Calculated properties

| formula | symmetry | functional | ΔH_f [eV per atom] |
|---|---|---|---|
| Ba2CeNpO6 | Fm-3m | r2SCAN+U | -3.42 |